With r²SCAN+rVV10, we obtain for La₄TeS₃ in #194 a modulus of elasticity in shear of 39.8 GPa, a Young modulus of 102 GPa, a ν of 0.28, a volumetric mass density of 5.93 g/cm3, a bulk modulus −V(∂P/∂V) of 78.6 GPa and an elastic anisotropy (universal index) of 0.79.

With r²SCAN, we obtain for HfTaGa6 in P4/mmm a modulus of elasticity in shear of 94.5 GPa, a Young modulus of 227 GPa, a ν of 0.20, a volumetric mass density of 10 g/cm3, a bulk modulus −V(∂P/∂V) of 128 GPa and an elastic anisotropy (universal index) of 0.21.

Calculations on AcSc(BO₃)₂ in #148 with r²SCAN yield a modulus of elasticity in shear of 48.5 GPa, a Young modulus of 130 GPa, a ν of 0.34, a volumetric mass density of 5.27 g/cm3, a bulk modulus −V(∂P/∂V) of 126 GPa and an elastic anisotropy (universal index) of 2.4.

Calculations on Nb₅VW₄ in #123 with r²SCAN yield a modulus of elasticity in shear of 63.3 GPa, a Young modulus of 172 GPa, a ν of 0.36, a volumetric mass density of 12.4 g/cm3, a bulk modulus −V(∂P/∂V) of 207 GPa and an elastic anisotropy (universal index) of 0.60.

With r²SCAN, we obtain for Mn₂CoSi in #47 a modulus of elasticity in shear of 98.6 GPa, a Young modulus of 237 GPa, a ν of 0.20, a volumetric mass density of 6.91 g/cm3, a bulk modulus −V(∂P/∂V) of 130 GPa and an elastic anisotropy (universal index) of 1.0.

With r²SCAN, we obtain for TiTa₆Nb₂ in #164 a modulus of elasticity in shear of 49.9 GPa, a Young modulus of 137 GPa, a ν of 0.38, a volumetric mass density of 13.6 g/cm3, a bulk modulus −V(∂P/∂V) of 185 GPa and an elastic anisotropy (universal index) of 0.09.

Calculations on La6P5Se in C2/m with r²SCAN+rVV10 yield a modulus of elasticity in shear of 47.6 GPa, a Young modulus of 119 GPa, a ν of 0.25, a volumetric mass density of 5.33 g/cm3, a bulk modulus −V(∂P/∂V) of 78.7 GPa and an elastic anisotropy (universal index) of 0.83.

Calculations on Fe₃NiIr₂ in #65 with r²SCAN yield a modulus of elasticity in shear of 109 GPa, a Young modulus of 281 GPa, a ν of 0.29, a volumetric mass density of 13.3 g/cm3, a bulk modulus −V(∂P/∂V) of 226 GPa and an elastic anisotropy (universal index) of 1.4.

With r²SCAN, we obtain for Sc₅TaRh₆ in #65 a modulus of elasticity in shear of 31.9 GPa, a Young modulus of 89.6 GPa, a ν of 0.40, a volumetric mass density of 8.57 g/cm3, a bulk modulus −V(∂P/∂V) of 154 GPa and an elastic anisotropy (universal index) of 3.7.

Calculations on Hf(SeO3)2 in P21/c with r²SCAN yield a modulus of elasticity in shear of 23.2 GPa, a Young modulus of 58.8 GPa, a ν of 0.26, a volumetric mass density of 5.08 g/cm3, a bulk modulus −V(∂P/∂V) of 31.5 GPa and an elastic anisotropy (universal index) of 5.6.

With r²SCAN, we obtain for La3Pd2ZnIn3 in P-62m a modulus of elasticity in shear of 33.7 GPa, a Young modulus of 87.8 GPa, a ν of 0.30, a volumetric mass density of 7.88 g/cm3, a bulk modulus −V(∂P/∂V) of 73.5 GPa and an elastic anisotropy (universal index) of 0.25.

With r²SCAN, we obtain for Ba₄AlSbO₈ in #65 a modulus of elasticity in shear of 51.3 GPa, a Young modulus of 132 GPa, a ν of 0.29, a volumetric mass density of 6.38 g/cm3, a bulk modulus −V(∂P/∂V) of 104 GPa and an elastic anisotropy (universal index) of 0.44.

With r²SCAN, we obtain for HfRhPdZn in I-4m2 a modulus of elasticity in shear of 69.6 GPa, a Young modulus of 185 GPa, a ν of 0.33, a volumetric mass density of 12.2 g/cm3, a bulk modulus −V(∂P/∂V) of 183 GPa and an elastic anisotropy (universal index) of 0.99.

With r²SCAN, we obtain for hafnium monoboride (HfB) in #63 a modulus of elasticity in shear of 176 GPa, a Young modulus of 410 GPa, a ν of 0.16, a volumetric mass density of 12.2 g/cm3, a bulk modulus −V(∂P/∂V) of 203 GPa and an elastic anisotropy (universal index) of 0.14. As measured, HfB (cubic B1, Fm-3m) has a density of 12.8 g/cm³ (theoretical, from lattice).

Calculations on Sr₂YAgSe₄ in #10 with r²SCAN+rVV10 yield a modulus of elasticity in shear of 27.2 GPa, a Young modulus of 70.2 GPa, a ν of 0.29, a volumetric mass density of 5.31 g/cm3, a bulk modulus −V(∂P/∂V) of 56.1 GPa and an elastic anisotropy (universal index) of 0.42.

With r²SCAN, we obtain for La₂MgPd₃Zn₄ in #115 a modulus of elasticity in shear of 23.6 GPa, a Young modulus of 64.8 GPa, a ν of 0.37, a volumetric mass density of 7.37 g/cm3, a bulk modulus −V(∂P/∂V) of 83.3 GPa and an elastic anisotropy (universal index) of 0.43.

With r²SCAN+U, we obtain for AgVP2O7 in P21/c a modulus of elasticity in shear of 45.2 GPa, a Young modulus of 117 GPa, a ν of 0.29, a volumetric mass density of 4.19 g/cm3, a bulk modulus −V(∂P/∂V) of 91.5 GPa and an elastic anisotropy (universal index) of 0.91.

With r²SCAN, we obtain for Hf₃TiFe₄ in #123 a modulus of elasticity in shear of 92.2 GPa, a Young modulus of 234 GPa, a ν of 0.27, a volumetric mass density of 11.4 g/cm3, a bulk modulus −V(∂P/∂V) of 167 GPa and an elastic anisotropy (universal index) of 0.37.

With r²SCAN, we obtain for Sc3CoPd2 in P4/mmm a modulus of elasticity in shear of 49.4 GPa, a Young modulus of 129 GPa, a ν of 0.31, a volumetric mass density of 6.57 g/cm3, a bulk modulus −V(∂P/∂V) of 113 GPa and an elastic anisotropy (universal index) of 0.04.

With r²SCAN+U, we obtain for MgMnSc₂O₆ in #148 a modulus of elasticity in shear of 89.6 GPa, a Young modulus of 223 GPa, a ν of 0.24, a volumetric mass density of 4.17 g/cm3, a bulk modulus −V(∂P/∂V) of 140 GPa and an elastic anisotropy (universal index) of 0.27.

With r²SCAN+rVV10, we obtain for Zr₂AsTe₂ in #166 a modulus of elasticity in shear of 28.4 GPa, a Young modulus of 69.9 GPa, a ν of 0.23, a volumetric mass density of 6.50 g/cm3, a bulk modulus −V(∂P/∂V) of 39.0 GPa and an elastic anisotropy (universal index) of 1.5.

With r²SCAN, we obtain for Sc₄RuPt₃ in #123 a modulus of elasticity in shear of 36.8 GPa, a Young modulus of 102 GPa, a ν of 0.39, a volumetric mass density of 10.4 g/cm3, a bulk modulus −V(∂P/∂V) of 151 GPa and an elastic anisotropy (universal index) of 5.2.

With r²SCAN+rVV10, we obtain for AgGaGeTe₄ in #82 a modulus of elasticity in shear of 18.4 GPa, a Young modulus of 46.8 GPa, a ν of 0.27, a volumetric mass density of 5.86 g/cm3, a bulk modulus −V(∂P/∂V) of 33.8 GPa and an elastic anisotropy (universal index) of 0.94.

With r²SCAN+rVV10, we obtain for vacancy-ordered double perovskite rubidium hexabromotitanate(IV) a modulus of elasticity in shear of 9.2 GPa, a Young modulus of 23.4 GPa, a ν of 0.28, a volumetric mass density of 4.13 g/cm3, a bulk modulus −V(∂P/∂V) of 17.6 GPa and an elastic anisotropy (universal index) of 0.81.